Calculated properties

FE PbZr$_{0.5}$Ti$_{0.5}$O$_3$ (tetragonal, P4mm, (001) orientation) contacted on both sides by TiC(001) electrodes shorted together (17 cation planes thick, ending in (Zr,Ti)O2, ordered alloy, rock-salt TiC strained to fit the film, abrupt single-domain model, at the interface that the polarization points away from) was studied in r2SCAN+rVV10 (remark: not checked against measurements; the electrode is strained by up to 7.7%), where its interfacial O–Ti contact density (O in the film, Ti in the electrode) equals 12.6 per nm², its min. contact length (film O to electrode Ti) equals 2.01 Å, its mean interfacial bond length between film O and electrode Ti equals 2.01 Å, its interfacial Zr–C contact density (Zr in the film, C in the electrode) equals 3.1 per nm², its min. contact length (film Zr to electrode C) equals 2.46 Å and its mean interfacial bond length between film Zr and electrode C equals 2.46 Å.
a shorted capacitor of polar (Pca21) Hf0.5Zr0.5O2 (001) on Ti-ended TiN(111) and under Ta(110) (8 cation planes thick, ordered alloy, rock-salt TiN and bcc Ta strained to fit the film, abrupt single-domain model, polarization counted from cubic fluorite, polarized away from the top interface, at the interface that the polarization points toward) was studied in r2SCAN+rVV10 (remark: not checked against measurements; the film became distorted at an interface; the film reconstructed here), where its interfacial O–Ti contact density (O in the film, Ti in the electrode) equals 22.7 per nm², its min. contact length (film O to electrode Ti) equals 2.09 Å, its mean interfacial bond length between film O and electrode Ti equals 2.18 Å, its interfacial Hf–Ti contact density (Hf in the film, Ti in the electrode) equals 12.6 per nm², its min. contact length (film Hf to electrode Ti) equals 2.87 Å and its mean interfacial bond length between film Hf and electrode Ti equals 3.27 Å.
Within r2SCAN+rVV10, a shorted capacitor of polar (Pca21) HfO2 (001) between Ti-ended TiN(111) electrodes (8 cation planes thick, rock-salt TiN strained to fit the film, abrupt single-domain model, polarization counted from cubic fluorite, with 1/2 F added for each outermost cation at its top interface, polarized away from the top interface, at the interface that the polarization points toward) (remark: not checked against measurements) is found to have an interfacial O–Ti contact density (O in the film, Ti in the electrode) of 12.7 per nm², a min. contact length (film O to electrode Ti) of 1.97 Å, a mean interfacial bond length between film O and electrode Ti of 2.12 Å, an interfacial Hf–Ti contact density (Hf in the film, Ti in the electrode) of 28.0 per nm², a min. contact length (film Hf to electrode Ti) of 2.85 Å and a mean interfacial bond length between film Hf and electrode Ti of 3.30 Å.